Computed values

Crystal & Space group & Case & Functional & Remark & Result \\
\hline
clean (110) surface of molybdenum & - & surface Mo atom (bonded to 10 Mo, and to Ti of the adsorbate; 0.1 Å below the adsorbate-free surface's top heavy atom) beside intact adsorbed TiF4, surface coverage 0.89 nm⁻² & r2SCAN on r2SCAN+rVV10 geometries & - & Bader charge of Mo (ground state) -0.24 e; Bader charge of Mo (with the core hole, counting its charge) -0.69 e \\
(2×2) adatom and rest-atom reconstruction of bare Si(111) & - & Mo atom (in ClMoO2; bonded to 2 O and Cl, and to Si of the surface) of reacted MoO2Cl2 (split into ClMoO2 (on Si) and Cl (on Si)), surface coverage 0.65 nm⁻² & r2SCAN on r2SCAN+rVV10 geometries & the real surface's full reconstruction is left out; other products may be lower & Bader charge of Mo (ground state) 1.36 e; local spin moment of Mo (ground state) 0.84 μB \\
interstitially incorporated Mo in amorphous Y2O3 & - & charge +6 e, most stable site in each amorphous cell, cell-averaged & r2SCAN & a learned potential made the glass & Bader charge of Mo 2.84 e; net spin moment 0.0 μB \\
added Mo atom in a-SiCN:H (H content 21 at.%) & - & charge 0 e, most stable site in each amorphous cell, cell-averaged & r2SCAN & the glass is a bond-switching model; the guest binds to a flaw of the glass in some cells & Bader charge of Mo 0.91 e; net spin moment 1 μB \\
molybdenite (MoS2) & P63/mmc & complex formed by tantalum on the molybdenum site and nitrogen on the sulfur site, 2H polytype, at the measured lattice, charge 0, atom: Mo with 1 N at 2.00 Å and 5 S at 2.40 to 2.43 Å, 2.0 Å from the defect & r2SCAN & - & Bader charge of Mo (ground state) 1.39 e; change in the Bader charge of Mo (from the perfect crystal) 0.13 e \\
interstitially incorporated Mo in amorphous Al2SiO5 & - & charge state +2, averaged over cells & r2SCAN & a learned potential made the glass & Bader charge of Mo (at the start of migration) 1.45 e; net spin moment (at the start of migration) 4 μB; distance from Mo to its nearest atom (at the start of migration) 2.12 Å; strain energy of the glass (at the start of migration) 2.16 eV \\
amorphous Al2O3 sandwiched between Mo(110) electrodes with 6.2 additional O atoms/nm² & - & Mo atom (bonded to 1 O at 2.21 Å, 9 Mo at 2.59 to 3.25 Å and 1 Al at 2.75 Å; bonded to the added Al; in the electrode's outer plane) at Al on Mo's site (1.0 Å outside the electrode's outer plane) in a stack & r2SCAN & one small model of the interface; the stack has a lower, rebuilt form & Bader charge of Mo (ground state) 0.07 e \\
interstitially incorporated Mo in amorphous CaMgSi2O6 & - & charge +1 e, most stable site in each amorphous cell, cell-averaged & r2SCAN & a learned potential made the glass & Bader charge of Mo 1.46 e; net spin moment 3 μB \\
interstitially incorporated Mo in amorphous ZrSiO4 & - & charge state +2, averaged over cells & r2SCAN & a learned potential made the glass & Bader charge of Mo (at the start of migration) 1.56 e; net spin moment (at the start of migration) 3 μB; distance from Mo to its nearest atom (at the start of migration) 2.16 Å; strain energy of the glass (at the start of migration) 2.60 eV \\
interstitially incorporated Mo in amorphous TiSi2O6 & - & charge +1 e, most stable site in each amorphous cell, cell-averaged & r2SCAN & a learned potential made the glass & Bader charge of Mo 1.69 e; net spin moment 1 μB \\
interstitially incorporated Mo in amorphous As2Se3 & - & charge +5 e, most stable site in each amorphous cell, cell-averaged & r2SCAN & a learned potential made the glass; the guest binds to a flaw of the glass in some cells & Bader charge of Mo 1.19 e; net spin moment 1 μB \\